compound  space group  system  method  computed VBM–CBM gap [eV]  experiment
β-cristobalite SiO₂  I4̄2d  biaxial ε∥ = -1%, (001) plane  DFT-LDA  5.66  unstrained SiO2 (phase not stated): band gap = 9.0 eV (300 K)